Simulation summary

* gaseous NbI4⁻, triplet, anion of: niobium tetraiodide: ωB97X-D3(BJ) Nb-I distance (center to ligand) 2.671 Å, smallest I-Nb-I angle 109 degrees, largest I-Nb-I angle 110 degrees
* the transition state of the gas-phase ligand exchange NbI5 + Si2H6 → NbHI4 + SiH3SiH2I, singlet path: ωB97X-D3(BJ) Nb-I distance (breaking bond) 2.91 Å, Nb-I Mayer bond order (breaking bond) 0.67, Si-H distance (breaking bond) 1.78 Å, Si-H Mayer bond order (breaking bond) 0.28, Nb-H distance (forming bond) 1.75 Å, Nb-H Mayer bond order (forming bond) 0.59
* gaseous NbI4⁺, singlet, cation of: niobium tetraiodide: ωB97X-D3(BJ) Nb-I distance (center to ligand) 2.514 Å, smallest I-Nb-I angle 109 degrees, largest I-Nb-I angle 110 degrees
* encounter complex in the gas-phase protolytic reaction of NbI5 with N2H4 yielding Nb(NH2NH)I4 and HI, multiplicity: singlet: ωB97X-D3(BJ) Nb-I distance (bond that the reaction breaks) 2.70 Å, Nb-I Mayer bond order (bond that the reaction breaks) 1.11, H-N distance (bond that the reaction breaks) 1.01 Å, H-N Mayer bond order (bond that the reaction breaks) 0.91, Nb-N distance (bond that the reaction forms) 2.24 Å, Nb-N Mayer bond order (bond that the reaction forms) 1.01
* the gas-phase abstraction NbI5 + H → NbI4 + HI: ωB97X-D3(BJ) Nb-I distance (reacting bond in the first reactant) 2.60 Å, Nb-I Mayer bond order (reacting bond in the first reactant) 1.27, Hirshfeld charge on the Nb in the first reactant 0.46 e
* intermediate in the gas-phase exchange of ligands between NbI5 and AlCl3 to give NbClI4 and AlCl2I, S = 0, new bonds formed and old bonds not yet broken: ωB97X-D3(BJ) Nb-I distance (bond that the reaction breaks) 2.91 Å, Nb-I Mayer bond order (bond that the reaction breaks) 0.70, Al-Cl distance (bond that the reaction breaks) 2.21 Å, Al-Cl Mayer bond order (bond that the reaction breaks) 0.76, Nb-Cl distance (bond that the reaction forms) 2.65 Å, Nb-Cl Mayer bond order (bond that the reaction forms) 0.54
* bimolecular gas-phase exchange NbF5 + SiH2I2 → NbF4I + SiH2FI: ωB97X-D3(BJ) Nb-I distance (new bond in the first product) 2.59 Å, Nb-I Mayer bond order (new bond in the first product) 1.23, Hirshfeld charge on the Nb in the first product 0.98 e, Si-F distance (new bond in the second product) 1.60 Å, Si-F Mayer bond order (new bond in the second product) 1.11, Hirshfeld charge on the Si in the second product 0.39 e